formula; system; functional; distance between the Ta and Br atoms whose bond is broken in the reaction [angstrom]; Ta–Br Mayer BO (bond cleaved in the reaction); distance between the C and Br atoms that become bonded in the reaction [angstrom]; C–Br Mayer BO (bond made in the reaction)
the product complex of the gas-phase abstraction TaBr5 + CH3 → TaBr4 + CH3Br; doublet; ωB97X-D3(BJ); 2.75; 0.42; 1.93; 0.97
pre-reaction complex for the gas-phase abstraction reaction TaBr₅ + CH₃ → TaBr₄ + CH₃Br; doublet state; ωB97X-D3(BJ); 2.46; 1.16; 3.31; 0.00